First-principles data

GAM run on Pd₂SSe (P-4m2) finished: elastic stiffness coefficient c13 = 71.09 GPa, elastic stiffness coefficient c33 = 126.9 GPa, elastic stiffness coefficient c44 = 12.37 GPa, Poisson's ratio (Hill) = 0.395, vL (polycrystal) = 3.799 km/s, isotropic aggregate VS = 1.581 km/s
DFT (PBEsol) run on AuZrP₂ (P4/nmm) finished: mean density of states in a window of roughly ±0.2 eV centred on EF = 0.383 states/eV per atom
HSE12s run on Au₃CuS₂ (I4₁/amd) finished: calculated minimum direct band gap = 1.234 eV
DFT (r2SCAN) run on HfRu3N4 (C2/m) finished: average nearest-neighbor distance at the 6-coordinate Ru site = 2.183 Å
DFT (r2SCAN) run on AgIn₈ (I4/mmm), under an applied pressure of 6 GPa finished: mean density of states in a window of roughly ±0.2 eV centred on EF = 0.372 states/eV per atom
HSE06+BSE run on BN (P-6m2), uniaxial strain ε = +2% along [1-100] finished: binding energy Eb of the lowest-energy direct exciton = 0.650 eV, energy of the first bright exciton = 5.050 eV, BSE refractive index at 589 nm = 2.191; vs observed: unstrained BN (hexagonal, P63/mmc): exciton binding energy 130 meV; unstrained BN (phase not stated): refractive index 2.117 (at 589 nm, 4-coordinate polymorph)
PBEsol+DMFT run on Mo₂VS₄Se₂ (P3m1) finished: largest screened d-shell local moment in the paramagnetic phase = 0.542 Bohr magnetons, largest instantaneous d-shell magnetic moment = 1.862 Bohr magnetons, mass enhancement factor = 1.547
DFT (PBEsol) run on MnFe₃N₄ (Fmm2) finished: mean density of states in a window of roughly ±0.4 eV centred on EF = 0.797 states/eV per atom